Simulation summary

TiMoB4 [No. 71] by DFT-r2SCAN -> heat of formation -0.7 eV/atom
MnRh4 [No. 87] by DFT-r2SCAN -> heat of formation -0.2 eV/atom